DFT (PBEsol) predicts that In2NAs [R3m, No. 160] (using the In2NSb cell parameters) has an average DOS within approximately ±0.2 eV of the Fermi level of 0.283 states/eV per atom.
PET-OMat-S (machine-learned potential) predicts that Y2S2Te [P-3m1] has a lowest q = 0 optical phonon frequency ν_opt (minus sign if imaginary) of 78.31 cm^-1.
DFT (PBEsol) predicts that Pd5Pt [P-62m, No. 189] has an average DOS within approximately ±0.2 eV of the Fermi level of 2.218 states/eV per atom, an isotropic shear modulus μ (Hill approximation) of 49.18 GPa, a Young's modulus E in the Hill approximation of 137.1 GPa, a C11 of 303.3 GPa, a C12 of 196.5 GPa and a C13 of 157.4 GPa.
DFT (PBEsol) gives Rb3Cl2Br [P-3m1, No. 164] a bulk elastic modulus of 16 GPa.
HSE06 hybrid DFT predicts that HfTi2PdNi3P4 [Pm, No. 6] (2 GPa) has an average DOS within approximately ±0.4 eV of the Fermi level of 0.168 states/eV per atom.
DFT (PBEsol) predicts that FeCo2PtN [P4/mmm, No. 123] ((001) biaxial strain, ε = -2%) (remark: doubtful) has an average DOS within approximately ±0.2 eV of the Fermi level of 0.826 states/eV per atom, an E_MCA (positive: easy axis, negative: easy plane) of -0.006 meV atom⁻¹ and a magneto-crystalline anisotropy energy (MAE) per volume (positive values favour an easy axis) of -0.094 MJ/m³.
evGW@r2SCAN predicts that Pb2ZrSnO6 [Pmm2] (-1% biaxial strain in the (001) plane) has a computed smallest valence-to-conduction band gap at the same k-point of 4.076 eV.
DFT (PBEsol) predicts that VPSe [Immm] (+2.25% biaxial strain in the (001) plane) has an average DOS within approximately ±0.2 eV of the Fermi level of 0.838 states/eV per atom, a degree of spin polarisation around EF of 19.11 %, a maximum spin magnetic moment on a single atom of 0.345 μB, an energy difference ΔE with respect to the unstrained lattice of 12.22 meV atom⁻¹ and an average of the two in-plane principal stresses (tension taken as positive) of 5.569 GPa.
WC gives Ba3Bi2O7 [I4/mmm, No. 139] ((001) biaxial strain, ε = +2%) an average DOS within approximately ±0.4 eV of the Fermi level of 0.153 states/eV per atom.
DFT-LDA predicts that PtCoNi4 [Pmmm, No. 47] has an average DOS within approximately ±0.2 eV of the Fermi level of 1.304 states/eV per atom, a degree of spin polarisation around EF of -65.84 % and a maximum spin magnetic moment on a single atom of 1.766 μB.
TASK predicts that CrCu2Pd [Fm-3m, No. 225] (remark: not the ground state) has a magnetic moment per atom of 1.13 Bohr magnetons per atom.
rev-vdW-DF2 gives Li2MgZnF6 [P4/mmm] a volume of 12.3 Å3/atom.
SevenNet-0 (machine-learned potential) predicts that CoMo2Ru3 [P-6m2] has a lowest q = 0 optical phonon frequency ν_opt (minus sign if imaginary) of 24.64 cm^-1.
MACE-MPA-0 (machine-learned potential) gives Fe5In [Cmmm] an isotropic shear modulus μ (Hill approximation) of 66.91 GPa, a Young's modulus E in the Hill approximation of 174.9 GPa, a Poisson's ratio (Hill) of 0.307, an aggregate compressional wave velocity VP of 5.413 km s⁻¹, a vt (polycrystal) of 2.857 km s⁻¹ and a Debye characteristic temperature from elastic data of 401.3 K.
rev-vdW-DF2 predicts that BiNS2F6 [Cmmm, No. 65] (applied [100]–[010] shear of +2.25%) has an energy difference ΔE with respect to the unstrained lattice of -0.011 meV atom⁻¹ and a shear stress component of -0.003 GPa.
HSE06 hybrid DFT predicts that KTlMnSnI6 [R3, No. 146] (using the TlAgMnSnI6 cell parameters) has a magnetic moment per atom of 0.50 Bohr magnetons per atom.
DFT-LDA gives nickel monosilicide (NiSi) [Pmmn, No. 59] an average DOS within approximately ±0.2 eV of the Fermi level of 0.277 states/eV per atom and an average band velocity magnitude at EF of 5.922 10⁵ m/s.
MS-PBEl predicts that MgZnSn2As4 [Aem2, No. 39] (remark: doubtful: it includes the strain energy of another functional's geometry) has an E − E(I-4 ordering) of 23.71 meV atom⁻¹.
r2SCAN meta-GGA gives Mg3Hg3Se4Te2 [P3m1] (remark: without LO-TO splitting) an ω_max(Γ) of 310 cm^-1.
r2SCAN meta-GGA gives Pd2SnSb [Amm2, No. 38] (remark: doubtful: it includes the strain energy of another functional's geometry) a formation energy of -0.36 eV per atom.
DFT (PBEsol) gives Nb3V2W3 [Immm] a volume of 15.7 Å3/atom.
MACE-MPA-0 (machine-learned potential) gives Ti2Ta2Cr2C3 [C2/m, No. 12] an isotropic shear modulus μ (Hill approximation) of 80.28 GPa, a Young's modulus E in the Hill approximation of 210.9 GPa, a Poisson's ratio (Hill) of 0.314, an aggregate compressional wave velocity VP of 5.724 km s⁻¹, a vt (polycrystal) of 2.982 km s⁻¹ and a Debye characteristic temperature from elastic data of 431.4 K.
r2SCAN+D3(BJ) gives Zr2SnSe6 [P-31m, No. 162] a volume of 26.1 Å3/atom.
r2SCAN meta-GGA gives Mn3Al2Sn [Cmmm, No. 65] (remark: doubtful) a formation energy of -0.14 eV per atom.